| Crystal | Case | Theory | Q_Bader(Ge), q = +2 [e] | Q_Bader(Ge), q = +1 [e] | Q_Bader(Ge), q = 0 [e] |
|---|---|---|---|---|---|
| cadmium(II) telluride | substitutional Ge on the Cd site (GeCd) | r2SCAN+rVV10 | 0.52 | 0.49 | 0.49 |